Simulation summary

According to DFT (r2SCAN), the (010) surface of Ti3CuO (#63) (outermost layer a half-occupied layer of O, subsurface Ti) has a tensile surface stress averaged over directions of 1.0 N/m.

At the DFT (r2SCAN) level, the (110) surface of Ir2MnGa (#225) (outermost layer Ir2MnGa, subsurface Ir2MnGa) shows a tensile surface stress averaged over directions of 4.4 N/m.